Ga2NAs in P3m1, -0.5% biaxial strain in the (0001) plane by rMS-RPBEl → density of states within about 0.2 eV of the Fermi energy 0.138 states/eV per atom, E(ε) − E(0) 0.268 meV atom⁻¹, mean in-plane stress σ_∥ (positive = tensile) -0.620 GPa
LaAuAlSi2 in I4mm by PBEsol → density of states within about 0.2 eV of the Fermi energy 0.262 states/eV per atom, direction-averaged ω_p 4.913 eV, ab-plane unscreened plasma frequency 5.582 eV, free-carrier plasma energy in the c direction 3.179 eV, direction-averaged ρλ 17.04 10⁻¹⁶ Ω m², ρλ figure of merit for basal-plane transport 13.51 10⁻¹⁶ Ω m²
TiV2Ga3 in Cmmm by PBEsol → density of states within about 0.2 eV of the Fermi energy 0.524 states/eV per atom, Voigt–Reuss–Hill shear modulus 78.40 GPa, modulus of elasticity (Hill average) 200.6 GPa, Poisson's ratio ν_H in the Hill approximation 0.279, polycrystalline longitudinal sound velocity 6.005 km/s, v_t (polycrystal) 3.323 km/s
AuGeAs2 in C2/m by r2SCAN+SOC → density of states within about 0.2 eV of the Fermi energy 0.310 states/eV per atom, mean Fermi velocity ⟨v_F⟩ 9.105 10⁵ m/s
ScY4 in I4/m, #87, using the La4Sc cell parameters by r2SCAN+SOC → density of states within about 0.2 eV of the Fermi energy 1.947 states/eV per atom
Fe2PdPt in P4/mmm, #123, (001) in-plane biaxial strain of +2.4% by HISS (remark: doubtful: it relaxed to a cell whose proportions differ from the given one's by over 8%) → density of states within about 0.2 eV of the Fermi energy 0.254 states/eV per atom, spin polarization near the Fermi level -33.49 %, largest local spin magnetic moment μ_spin 3.595 Bohr magnetons, E(ε) − E(0) 8.287 meV atom⁻¹, mean in-plane stress σ_∥ (positive = tensile) 2.985 GPa
MgCu2In in Fm-3m by PBEsol → density of states within about 0.2 eV of the Fermi energy 0.212 states/eV per atom, mean Fermi velocity ⟨v_F⟩ 12.66 10⁵ m/s, Voigt–Reuss–Hill shear modulus 38.91 GPa, modulus of elasticity (Hill average) 102.6 GPa, c11 113.2 GPa, c12 84.85 GPa
AgZr6Al in P4/mmm by PBEsol → density of states within about 0.2 eV of the Fermi energy 0.941 states/eV per atom, Voigt–Reuss–Hill shear modulus 42.92 GPa, modulus of elasticity (Hill average) 113.5 GPa, c11 149.8 GPa, c12 83.32 GPa, c13 87.14 GPa
inverse Heusler Fe2GaNi by PBEsol+SOC → density of states within about 0.2 eV of the Fermi energy 0.546 states/eV per atom, largest local spin magnetic moment μ_spin 2.602 Bohr magnetons, maximum absolute site-resolved orbital moment m_orb 0.054 Bohr magnetons
Ag3CuNi2Sn2 in Amm2, #38 by HSE06 → density of states within about 0.2 eV of the Fermi energy 0.333 states/eV per atom
AlAu2LaZn in I-4m2, #119 by r2SCAN → density of states within about 0.2 eV of the Fermi energy 0.640 states/eV per atom, direction-averaged ω_p 5.247 eV, ab-plane unscreened plasma frequency 5.688 eV, free-carrier plasma energy in the c direction 4.230 eV, direction-averaged ρλ 11.21 10⁻¹⁶ Ω m², ρλ figure of merit for basal-plane transport 9.298 10⁻¹⁶ Ω m²
Sc4GeSe2O in P2/m by r2SCAN → density of states within about 0.2 eV of the Fermi energy 0.408 states/eV per atom
GaIr3Sc2 in R-3m, #166, using the Y2Ir3Ga cell parameters by HISS → density of states within about 0.2 eV of the Fermi energy 0.500 states/eV per atom
ordered Hf0.5Zr0.5Au4 in P4/m, #83 by r2SCAN (remark: doubtful) → density of states within about 0.2 eV of the Fermi energy 0.329 states/eV per atom
Ta4VW in P4/mmm, #123 by r2SCAN+rVV10 → density of states within about 0.2 eV of the Fermi energy 1.158 states/eV per atom
LiCu3 in Pmm2 by rMS-RPBEl → density of states within about 0.2 eV of the Fermi energy 0.327 states/eV per atom
VAu in P4/nmm, at 8 GPa by LDA → density of states within about 0.2 eV of the Fermi energy 1.366 states/eV per atom, mean Fermi velocity ⟨v_F⟩ 2.048 10⁵ m/s, spin polarization near the Fermi level 4.13 %, largest local spin magnetic moment μ_spin 0.179 Bohr magnetons
Pb2S3Se3Ti in P3m1, #156 by SCAN → density of states within about 0.2 eV of the Fermi energy 0.168 states/eV per atom
Al4CuIr3 in P4/mmm, #123 by AM05 → density of states within about 0.2 eV of the Fermi energy 0.333 states/eV per atom
TlSnSe3 in P-31m by LDA → density of states within about 0.2 eV of the Fermi energy 0.123 states/eV per atom
Al2Ga2LaY in P-3m1, #164 by WC → density of states within about 0.2 eV of the Fermi energy 0.666 states/eV per atom
Ir7Ni in Fm-3m, #225 by BEEF-vdW → density of states within about 0.2 eV of the Fermi energy 1.077 states/eV per atom, spin polarization near the Fermi level -3.98 %, Voigt–Reuss–Hill shear modulus 187.9 GPa, modulus of elasticity (Hill average) 467.9 GPa, c11 495.1 GPa, c12 210.7 GPa
Pt3TeS2Se3 in Cm by r2SCAN+rVV10 → density of states within about 0.2 eV of the Fermi energy 0.085 states/eV per atom
Au3LiY4 in P4/mmm, #123 by LDA+SOC → density of states within about 0.2 eV of the Fermi energy 0.697 states/eV per atom